Computed values

| Formula | Symmetry | Case | Functional | Remark | Mean electron mass [electron masses] |
|---|---|---|---|---|---|
| C16H4Br4N4 | P-1 | - | rVV10 | doubtful | 3.09 |
| copper hydride | P63mc | +2.4% biaxial strain in the (0001) plane | PBEsol | - | 0.16 |
| barium magnesium fluoride | Cmcm | +3% uniaxial strain along [010], other dimensions held | LDA | - | 0.50 |
| Cs3K2AgSb2 | R-3m | - | HSE06 | - | 0.19 |
| AuC2N3 | Cmcm | - | rVV10 | - | 0.28 |
| K2ZrI4Br2 | I4/m | - | TM | doubtful | 1.16 |
| Al4SSe5 | C2/m | - | EV93 | - | 0.20 |
| α-quartz GeO2 | P3121 | - | PBEsol | - | 0.40 |
| Si2C3 | C2/m | - | MS0 | - | 0.60 |
| C4H4N8O2 | P21/c | +1.2% uniaxial strain along [001] | rVV10 | - | 4.94 |
| CsScCdF6 | P312 | - | r2SCAN | - | 0.69 |
| C8H14O4 | P1 | +1% biaxial strain in the (010) plane, other dimensions held | rVV10 | doubtful | 6.91 |
| RbVN2 | Fd-3m | on the lattice of CsVN2 | PBEsol | - | 0.20 |
| Ge2H12B2N2 | P21/c | - | r2SCAN+rVV10 | doubtful | 0.74 |
| KYbBr3 | Pm-3m | - | r2SCAN+SOC | - | 0.38 |
| titanium orthosilicate | I41/a | +3% uniaxial strain along [110] | PBEsol | doubtful | 3.58 |
| Zn2MoO4 | C2/c | - | r2SCAN | doubtful | 0.54 |
| C9H6CrO3 | P21/m | at 3 GPa | TASK | - | 2.54 |
| TiSi3O8 | P2/m | +1% biaxial strain in the (001) plane | optB88-vdW | doubtful | 1.13 |
| FrLi3S2 | P-3m1 | - | PBEsol | - | 0.38 |
| ScSb5Te9 | P3m1 | - | LDA | doubtful: the gap is so narrow that the bands may be inverted | 0.15 |
| MgCd3Se4 | R3m | - | vdW-DF-C09 | - | 0.09 |
| C8H7BrO2 | P-1 | - | LDA | doubtful | 5.82 |
| AgAlGeS4 | I-4 | +1% uniaxial strain along [001] | PBEsol | - | 0.34 |
| TlLiHgTe2 | I-4m2 | - | AM05 | - | 0.45 |
| copper(I) phosphide | Pm-3m | - | r2SCAN | - | 0.27 |
| KBaGeO3F | P-6m2 | - | r2SCAN | - | 0.57 |
| K2HgSnSe4 | I-42m | - | HSE06 | - | 0.25 |
| Ba3Sc2Cu2O5S2 | I4/mmm | +1% biaxial strain in the (110) plane | PBEsol | - | 0.46 |
| Tl2PbBr4 | C2/m | -3.6% uniaxial strain along [100] | mBEEF | - | 0.34 |
| perovskite thallium manganese fluoride | - | +1% uniaxial strain along [001] | PBEsol | doubtful | 0.48 |
| MgCdHgS3 | C222 | - | r2SCAN | - | 0.18 |